* amorphous HfO2 with 6.7 OH per nm², reaction C2H5S2* + H* → ethanedithiol at a full inhibitor layer of 1,2-ethanedithiol (bound by ethanedithiol + OH* → C2H5S2* + H2O; 3.3 per nm²), 1.19 nm² cell: transition-state theory on rev-vdW-DF2//r2SCAN+rVV10 (remark: r2SCAN+rVV10 missed its lab check on layers' densities and losses; one patch of a glass that a learned potential made) Arrhenius activation energy of the forward reaction at 250 °C 0.63 eV, log10 of the first-order rate constant of the forward reaction in s⁻¹ at 250 °C 7.6, log10 of the backward rate constant (s⁻¹) at 250 °C 11.6, Arrhenius activation energy for desorption of the gaseous product at 250 °C 0.95 eV, lg(k_des/s⁻¹) for gaseous product desorption, T = 250 °C 8.0
* bare Cu(111) surface, reaction C8H20NSi* → CH2* + C7H18NSi* at a full inhibitor layer of butyl(dimethylamino)dimethylsilane (bound by SiMe2(nBu)(NMe2) → SiC8H20N* + ½ H2; 1.3 per nm²), 1.48 nm² periodic slab model: transition-state theory on optB88-vdW//r2SCAN+rVV10 (remark: r2SCAN+rVV10 missed its lab check on layers' densities and losses; an unconfirmed saddle; other bonds change too; the saddle may be that of another motion; with estimated vibrations) Arrhenius activation energy of the forward reaction at 250 °C 1.62 eV, log10 of the first-order rate constant of the forward reaction in s⁻¹ at 250 °C -2.1, log10 of the gross forward rate per site in s⁻¹ at 250 °C, not corrected for the reverse reaction -2.1
* bare Mo(110) surface, reaction C12H28NSi* → CH2* + C11H26NSi* at a full inhibitor layer of (dimethylamino)dimethyl(octyl)silane (bound by SiMe2(nOct)(NMe2) → SiC12H28N* + ½ H2; 2.6 per nm²), 1.54 nm² periodic slab model: transition-state theory on optB88-vdW//r2SCAN+rVV10 (remark: r2SCAN+rVV10 missed its lab check on layers' densities and losses; an unconfirmed saddle; with estimated vibrations) Arrhenius activation energy of the forward reaction at 250 °C 0.92 eV, log10 of the first-order rate constant of the forward reaction in s⁻¹ at 250 °C 4.6, log10 of the gross forward rate per site in s⁻¹ at 250 °C, not corrected for the reverse reaction 4.6
* bare Ru(0001) surface, reaction C2H5S2* → C2H4 + HS* + S* at a full inhibitor layer of 1,2-ethanedithiol (bound by ethanedithiol → C2H5S2* + ½ H2; 3.2 per nm²), 1.57 nm² periodic slab model: transition-state theory on rev-vdW-DF2//r2SCAN+rVV10 (remark: r2SCAN+rVV10 missed its lab check on layers' densities and losses; with estimated vibrations) Arrhenius activation energy of the forward reaction at 250 °C 0.14 eV, log10 of the first-order rate constant of the forward reaction in s⁻¹ at 250 °C 12.5, log10 of the gross forward rate per site in s⁻¹ at 250 °C, not corrected for the reverse reaction 12.4
* bare Ir(111) surface, reaction C4H9S* → C4H9* + S* at a full inhibitor layer of butanethiol (bound by BuSH → C4H9S* + ½ H2; 5.7 per nm²), 1.59 nm² periodic slab model: transition-state theory on r2SCAN+rVV10 (remark: this method missed its lab check on layers' densities and losses; with estimated vibrations) Arrhenius activation energy of the forward reaction at 250 °C 0.64 eV, log10 of the forward-reaction A-factor (in 1/s) at 250 °C 13.2, log10 of the first-order rate constant of the forward reaction in s⁻¹ at 250 °C 7.0, log10 of the gross forward rate per site in s⁻¹ at 250 °C, not corrected for the reverse reaction 7.0
* clean NiAl (110) facet, reaction C4H9S* → C4H9* + S* at a full inhibitor layer of butanethiol (bound by BuSH → C4H9S* + ½ H2; 6.5 per nm²), 0.92 nm² periodic slab model: transition-state theory on rev-vdW-DF2//r2SCAN+rVV10 (remark: r2SCAN+rVV10 missed its lab check on layers' densities and losses; with estimated vibrations) Arrhenius activation energy of the forward reaction at 250 °C 0.91 eV, log10 of the first-order rate constant of the forward reaction in s⁻¹ at 250 °C 4.4, log10 of the gross forward rate per site in s⁻¹ at 250 °C, not corrected for the reverse reaction 4.4
* clean TiN (100) facet, reaction 2 PC4H10O3* → PC4H10O2* + PC4H9O3* + HO* at a full inhibitor layer of butylphosphonic acid (bound by BuPO3H2 → PC4H10O3* + ½ H2; 5.6 per nm²), 1.78 nm² periodic slab model: transition-state theory on r2SCAN+rVV10 (remark: this method missed its lab check on layers' densities and losses; with estimated vibrations) Arrhenius activation energy of the forward reaction at 250 °C 2.72 eV, log10 of the forward-reaction A-factor (in 1/s) at 250 °C 13.3, log10 of the first-order rate constant of the forward reaction in s⁻¹ at 250 °C -12.8, log10 of the gross forward rate per site in s⁻¹ at 250 °C, not corrected for the reverse reaction -12.8
* bare W(110) surface, reaction C5H15N2Si* → CH3* + C4H12N2Si* at a full inhibitor layer of tris(dimethylamino)(methyl)silane (bound by SiMe(NMe2)3 → SiC5H15N2* + C2H6N*; 1.3 per nm²), 1.48 nm² periodic slab model: transition-state theory on optB88-vdW//r2SCAN+rVV10 (remark: r2SCAN+rVV10 missed its lab check on layers' densities and losses; a higher saddle may lie on the way; with estimated vibrations) Arrhenius activation energy of the forward reaction at 250 °C 1.13 eV, log10 of the first-order rate constant of the forward reaction in s⁻¹ at 250 °C 2.0, log10 of the gross forward rate per site in s⁻¹ at 250 °C, not corrected for the reverse reaction 2.0
* bare Pt(111), reaction C6H17N2Si* → CH2* + C5H15N2Si* at a full inhibitor layer of bis(dimethylamino)dimethylsilane (bound by SiMe2(NMe2)2 → SiC6H17N2* + ½ H2; 1.2 per nm²), 1.67 nm² cell: transition-state theory on r2SCAN+rVV10 (remark: this method missed its lab check on layers' densities and losses; with estimated vibrations) Arrhenius activation energy of the forward reaction at 250 °C 1.22 eV, log10 of the forward-reaction A-factor (in 1/s) at 250 °C 13.5, log10 of the first-order rate constant of the forward reaction in s⁻¹ at 250 °C 1.8, log10 of the gross forward rate per site in s⁻¹ at 250 °C, not corrected for the reverse reaction 1.8
* clean c-TaN(100), distorted, reaction C2H3O2* → CH3* + CO2 at a full inhibitor layer of acetic acid (bound by AcOH → C2H3O2* + ½ H2; 5.2 per nm²), 1.54 nm² periodic slab model: transition-state theory on r2SCAN+rVV10 (remark: this method missed its lab check on layers' densities and losses; a higher saddle may lie on the way; the ideal slab's distortion is peculiar to this cell; with estimated vibrations) Arrhenius activation energy of the forward reaction at 250 °C 2.73 eV, log10 of the forward-reaction A-factor (in 1/s) at 250 °C 13.5, log10 of the first-order rate constant of the forward reaction in s⁻¹ at 250 °C -12.8, log10 of the backward rate constant (s⁻¹) at 250 °C 6.8
* bare NiSi(010), in the setting Pnma, whose b is the shortest axis, reaction C5H14NSi* → CH2* + C4H12NSi* at a full inhibitor layer of (dimethylamino)trimethylsilane (bound by SiMe3(NMe2) → SiC5H14N* + ½ H2; 0.9 per nm²), 1.13 nm² cell: transition-state theory on optB88-vdW//r2SCAN+rVV10 (remark: r2SCAN+rVV10 missed its lab check on layers' densities and losses; the slab has a lower form; with estimated vibrations) Arrhenius activation energy of the forward reaction at 250 °C 1.83 eV, log10 of the first-order rate constant of the forward reaction in s⁻¹ at 250 °C -4.3, log10 of the gross forward rate per site in s⁻¹ at 250 °C, not corrected for the reverse reaction -4.3
* hydroxylated (0001) face of hexagonal La2O3 at an areal OH density of 10.0 nm⁻², reaction C4H9S* + H* → BuSH at a full inhibitor layer of butanethiol (bound by BuSH + OH* → C4H9S* + H2O; 5.8 per nm²), 1.20 nm² periodic slab model: transition-state theory on r2SCAN+rVV10 (remark: this method missed its lab check on layers' densities and losses; the slab has a lower form; the surface has many forms, and lower ones may exist) Arrhenius activation energy of the forward reaction at 250 °C 0.68 eV, log10 of the forward-reaction A-factor (in 1/s) at 250 °C 12.9, log10 of the first-order rate constant of the forward reaction in s⁻¹ at 250 °C 6.3, log10 of the backward rate constant (s⁻¹) at 250 °C 11.9, Arrhenius activation energy for desorption of the gaseous product at 250 °C 0.77 eV, log10 of the frequency factor for desorption of the gaseous product in s⁻¹ at 250 °C 17.9
* hydroxylated wurtzite ZnO(0001), with 5.6 bridging OH per nm², reaction C4H9S* → C4H8 + SH* at a full inhibitor layer of butanethiol (bound by BuSH + OH* → C4H9S* + H2O; 5.5 per nm²), 1.44 nm² cell: transition-state theory on rev-vdW-DF2//r2SCAN+rVV10 (remark: r2SCAN+rVV10 missed its lab check on layers' densities and losses; the polar slab has an unscreened field) Arrhenius activation energy of the forward reaction at 250 °C 2.57 eV, log10 of the first-order rate constant of the forward reaction in s⁻¹ at 250 °C -10.7, log10 of the backward rate constant (s⁻¹) at 250 °C -5.0
* bare Rh(111), reaction C4H9S* → C4H8 + SH* at a full inhibitor layer of butanethiol (bound by BuSH → C4H9S* + ½ H2; 7.0 per nm²), 0.99 nm² cell: transition-state theory on r2SCAN+rVV10 (remark: this method missed its lab check on layers' densities and losses; a higher saddle may lie on the way; a lower path may exist; r2SCAN+rVV10's magnetism here may be an artefact; with estimated vibrations) Arrhenius activation energy of the forward reaction at 250 °C 2.29 eV, log10 of the forward-reaction A-factor (in 1/s) at 250 °C 12.8, log10 of the first-order rate constant of the forward reaction in s⁻¹ at 250 °C -9.3, log10 of the backward rate constant (s⁻¹) at 250 °C -1.7
* amorphous WO3 with 4.1 OH/nm² (model of the native oxide on W), reaction C5H13O3Si* + H* → C5H14O3Si at a full inhibitor layer of trimethoxy(propyl)silane (bound by Si(nPr)(OMe)3 + H* → SiC5H13O2* + CH4O; 2.0 per nm²), 1.46 nm² periodic slab model: transition-state theory on r2SCAN+rVV10 (remark: this method missed its lab check on layers' densities and losses; one patch of a glass that a learned potential made; the reference surface relaxed to a lower form) Arrhenius activation energy of the forward reaction at 250 °C 1.89 eV, log10 of the forward-reaction A-factor (in 1/s) at 250 °C 12.7, log10 of the first-order rate constant of the forward reaction in s⁻¹ at 250 °C -5.5, log10 of the backward rate constant (s⁻¹) at 250 °C 1.4